Simulation summary

At the PET-MAD-S 1.6 (machine-learned potential) level, GaAlBNAs2 in Cm shows a bulk modulus of 93 GPa. According to DFT-PBEsol, Au<sub>3</sub>Fe<sub>6</sub>IrRh<sub>2</sub> in #12 has a bulk modulus of 201 GPa. At the DFT-PBEsol level, Cs<sub>3</sub>NbSe<sub>3</sub>Te in #160 shows a bulk modulus of 13 GPa. According to MACE-MPA-0 (machine-learned potential), CNNbTa in #31 has a bulk modulus of 313 GPa.